formula & case & theory & remark & result \\
\hline
Si0.5Ge0.5(100)-(2×1), with one Cl on each dimer atom & etch step (*Si)GeCl3 → *SiCl + GeCl2(g) (GeCl2 leaving; once the site has reacted with 2 Cl2), at the Ge that starts bonded to Cl at 2.18, Cl at 2.18, Cl at 2.20, Cl at 2.77 and Si at 2.53 Å, whose 2.18 Å bond breaks, whose 2.53 Å bond breaks, 1.22 nm² cell & r2SCAN+rVV10 & includes the strain of a crowded layer; one random arrangement of the alloy & zero-point energy correction to the activation energy -0.02 eV \\
clean Ge(001)-2×1 & reaction Si3H8(g) → Si3H7* + H* (dissociative adsorption) at the two atoms of one dimer (bare Ge and bare Ge), 2.56 nm² cell & r2SCAN+rVV10 & - & ΔZPE‡ (transition state minus adsorbed state) -0.05 eV; zero-point vibrational energy (ZPVE) correction to the TS energy, relative to the separated reactants -0.04 eV; ΔZPE_ads before reaction 0.01 eV; ZPE(product) − ZPE(separated reactants) 0.02 eV \\